First-principles data

- monoclinic LuScCCl2 (P2/m): MS-PBEl (remark: doubtful: it includes the strain energy of another functional's geometry) ΔE_mix vs. R-3m Lu2CCl2 and R-3m Sc2CCl2 5.571 meV atom⁻¹